- WMo2Ru3 (P-6m2), neutral Mo-on-W antisite defect, 54 atoms per supercell, pure elements as reference: r2SCAN+SOC (remark: doubtful: it includes the strain energy of another functional's geometry) ΔEf -0.08 eV
- B2 MoW (Pm-3m): HSE06 K0 311 GPa
- Pd2NiGe4 (R-3m): r2SCAN+rVV10 (remark: doubtful: it includes the strain energy of another functional's geometry) E_form -0.21 eV atom⁻¹
- TiMnCoSn (F-43m): HSE06 calculated band gap 0.98 eV
- Mg2V2O7 (110) surface (C2/m), 5.0 Å thick film: PBEsol electron affinity χ 4.69 eV
- TiWCo8Al2 (P3m1): r2SCAN average DOS within approximately ±0.4 eV of the Fermi level 0.957 states/eV per atom, spin polarization near the Fermi level -37.69 %, maximum site-projected spin moment 1.809 μ_B
- CdGe2O5 (100) surface (P-1), 9.7 Å thick film: HSEsol calculated minimum direct energy gap 3.393 eV
- HfTiMoSi6 (P2), neutral Si-on-Ti antisite defect, 36 atoms per supercell: PBEsol average DOS within approximately ±0.4 eV of the Fermi level 0.327 states/eV per atom
- TiMo3S6Se2 (Pmm2): r2SCAN+D3(BJ) lattice parameter a 3.232 Å, b 12.33 Å, c 5.638 Å
- Zr2C (P-3m1), Ti substituting for Zr, with 12.5% titanium: vdW-DF-cx average DOS within approximately ±0.4 eV of the Fermi level 0.854 states/eV per atom
- InSbSSe2, neutral In vacancy in a sheet, 35-atom cell: r2SCAN+D3(BJ) (remark: doubtful: the cells may differ in a second way, such as a distortion that only some of them made, so their differences needn't come from the stated change) WF 5.63 eV
- Co2Ag2Cu3 (100) surface (C2/m), 8.5 Å thick film: r2SCAN magnetic moment 0.55 μ_B/atom